Ge₃Si (P4̄m2), -1.5% [100] uniaxial strain; DFT (PBE) (remark: without LO-TO splitting); highest phonon wavenumber at q = 0 (without LO–TO splitting) 389 cm-1
Ir (Fd-3m); DFT (PBE); density ρ 20.43 g cm⁻³; nearest-neighbor distance averaged over all atoms 2.696 angstrom; lattice parameter along the a axis 7.211 angstrom; mean distance between the Ir site and its first-shell neighbors 2.820 angstrom; vs measured: Ir (Fm-3m): density = 22420 kg/m³ (at STP)
ScGaO₃ (R32); r2SCAN meta-GGA; formation energy -2.91 eV per atom
W₄Se₃Te₅ (Pm); rev-vdW-DF2; hole eff. mass (directional harmonic avg.) 1.183 mₑ
AgYS₂ (R3̄m), constrained to the NaYS₂ lattice; DFT (PBE); nearest-neighbor distance averaged over all atoms 2.808 angstrom; avg. NN distance at the Ag site (6 neighbors) 2.916 angstrom
TaNbN2 (Imm2), +3% biaxial strain in the (001) plane, other dimensions held; DFT (PBEsol); nearest-neighbor distance averaged over all atoms 2.259 angstrom; minimum first-shell distance around Nb 2.266 angstrom; first-shell Nb bond distance (max.) 2.290 angstrom
FeCoPdMn (Pmmm); vdW-DF-cx; cell volume per atom 12.8 Å³ per atom
FePtPdNi (Pmmm), -1% [010] uniaxial strain; DFT-LDA; density of electronic states g(E) within roughly 0.2 eV on either side of the Fermi level 0.923 states/eV per atom; mean Fermi velocity ⟨v_F⟩ 3.036 10⁵ m/s; DOS spin polarization near E_F -55.16 %; maximum spin magnetic moment on a single atom 3.112 Bohr magnetons
Mn₂NiCuSb₂ (R3m), +1.6% [0001] uniaxial strain; DFT (PBEsol); net magnetization 1.43 μ_B/atom
YAlO₃ (yttrium monoaluminate) (P3m1); SevenNet-0+D3(BJ) (machine-learned potential); wavenumber of the lowest-lying optical phonon at the Brillouin zone centre (negative if imaginary) 141.9 cm-1
AgSbHf₂O₆ (R3); optB88-vdW (remark: doubtful: it relaxed to a cell whose proportions differ from the given one's by over 8%); average electron effective mass 0.75 mₑ
La₂NiSnO₆ (P4/mmm), at 6 GPa; DFT (PBEsol); net magnetization 0.05 μ_B/atom
TiWCB (R3m), constrained to the TiWCN lattice; r2SCAN meta-GGA; density of electronic states g(E) within roughly 0.2 eV on either side of the Fermi level 0.329 states/eV per atom; mean Fermi velocity ⟨v_F⟩ 5.053 10⁵ m/s
IrCu₆Al (R3̄m); r2SCAN meta-GGA; density of electronic states g(E) within roughly 0.2 eV on either side of the Fermi level 0.488 states/eV per atom
IrMoO₄, free-standing 2D crystal; DFT-LDA; workfunction 6.72 eV
TiSi₂O₆ (C222); rigid-ion Morse (force field); cell volume per atom 15.5 Å³ per atom
Zn₂InGa₃O₈ (R3̄m); DFT-LDA; cell volume per atom 10.7 Å³ per atom
Pb₂GeS₃ (P3̄m1); SevenNet-l3i5 (machine-learned potential); cell volume per atom 24.8 Å³ per atom
NaNdS₂ (R3̄m), ε_biax = +1% in the (0001) plane, all other strains zero; r²SCAN0+D4; net magnetization 0.75 μ_B/atom
Ba₂CoWO₆ (Fm3̄m); r²SCAN+rVV10 (remark: doubtful: the cells may be in different spin or electronic states, so their differences needn't come from the stated change); density of electronic states g(E) within roughly 0.2 eV on either side of the Fermi level 0.478 states/eV per atom
ZnCdGa₄O₈ (F4̄3m), ε_biax = -4.5% in the (001) plane, all other strains zero; GLLB-SC; calculated lowest direct band-gap energy E_dir 4.460 eV
Nb₂AsP (Imm2), (001) plane strained biaxially by -2.25%; DFT (PBE); calculated E_gap 0.00 eV
Ti₆PtPd (P4/mmm); DFT (PBE); density ρ 7.486 g cm⁻³; nearest-neighbor distance averaged over all atoms 2.824 angstrom; lattice parameter along the a axis 4.081 angstrom; unit cell dimension c 7.841 angstrom; avg. NN distance at the Ti site (12 neighbors) 2.848 angstrom
SiO₂ (silicon dioxide) (P1), (001) plane strained biaxially by -0.5%; Vashishta (force field); total energy per atom referenced to zero strain 0.136 meV/atom; average in-plane stress (σ_xx + σ_yy)/2 (tensile > 0) -0.252 GPa